At the BEEF-vdW level, cubic ZnLi7 [#225] shows a N(E) within ~0.2 eV of EF of 0.468 states/eV per atom.
According to LDA, tetragonal Mn2RuAuSb2 [#115] (under uniaxial strain of +3% in the [110] direction, other dimensions fixed) has a N(E) within ~0.2 eV of EF of 0.500 states/eV per atom, a spin polarisation near the Fermi level of 63.06 %, a maximum site-projected spin moment of 3.565 μB, a strain energy per atom of 8.255 meV atom⁻¹ and a σ (uniaxial, tension positive) of 4.429 GPa.
At the r2SCAN level, AgInSeTe [R3m] (+2.4% biaxial strain in the (0001) plane, other dimensions held) shows a N(E) within ~0.2 eV of EF of 0.259 states/eV per atom, a strain energy per atom of 11.42 meV atom⁻¹ and an average in-plane stress (tensile positive) of 2.360 GPa.
At the r2SCAN+rVV10 level, HfTi2N [Cmmm] shows a N(E) within ~0.2 eV of EF of 0.421 states/eV per atom and an average band velocity magnitude at EF of 3.739 10⁵ m/s.
According to r2SCAN, rhombohedral MgPd5 [#155] has a N(E) within ~0.2 eV of EF of 1.333 states/eV per atom.
At the r2SCAN level, tetragonal HfMn2As2 [#139] ((110)-plane biaxial strain: +1%, cell clamped out of plane) shows a N(E) within ~0.2 eV of EF of 0.769 states/eV per atom, a strain energy per atom of 3.669 meV atom⁻¹ and an average in-plane stress (tensile positive) of 3.801 GPa.
According to PBEsol, tetragonal Ta5W4 [#139] has a N(E) within ~0.2 eV of EF of 0.802 states/eV per atom.
At the WC level, tetragonal ordered Sn0.5Ge0.5As [#122] shows a N(E) within ~0.2 eV of EF of 0.281 states/eV per atom.
At the r2SCAN+SOC level, NbFe2 [Fd-3m] shows a N(E) within ~0.2 eV of EF of 1.030 states/eV per atom, a maximum site-projected spin moment of 2.441 μB and a maximum magnitude of the site-projected orbital moment of 0.037 μB.
At the HSE06 level, monoclinic Au3Ni4In2 [#12] (biaxially strained by +2% in the (001) plane) shows a N(E) within ~0.2 eV of EF of 0.321 states/eV per atom, a strain energy per atom of 9.575 meV atom⁻¹ and an average in-plane stress (tensile positive) of 4.838 GPa.
According to r2SCAN+rVV10, hexagonal MnOs6Ga [#187] (fixed MnNi6Ga cell) has a N(E) within ~0.2 eV of EF of 0.759 states/eV per atom.
At the r2SCAN-L level, orthorhombic PtPd2Al [#69] (under uniaxial strain of +2% in the [100] direction, other dimensions fixed) shows a N(E) within ~0.2 eV of EF of 0.551 states/eV per atom.
At the rVV10 level, rhombohedral ordered VSe1.5Te0.5 [#160] (fixed Mo2Se3Te cell) shows a N(E) within ~0.2 eV of EF of 0.368 states/eV per atom, a spin polarisation near the Fermi level of -61.61 % and a maximum site-projected spin moment of 0.950 μB.
At the PBEsol level, orthorhombic Sr2Cr2O5 [#47] (FM) (remark: doubtful) shows a N(E) within ~0.2 eV of EF of 0.619 states/eV per atom, a spin polarisation near the Fermi level of 87.02 % and a maximum site-projected spin moment of 1.808 μB.
At the PBEsol level, Ge3SiC2 [Imm2] (at 5 GPa) shows a N(E) within ~0.2 eV of EF of 0.234 states/eV per atom.
According to BEEF-vdW, monoclinic Ir7Ni3 [#12] ((001)-plane biaxial strain: +2.25%, cell clamped out of plane) has a N(E) within ~0.2 eV of EF of 1.451 states/eV per atom, a spin polarisation near the Fermi level of -1.01 % and a maximum site-projected spin moment of 0.537 μB.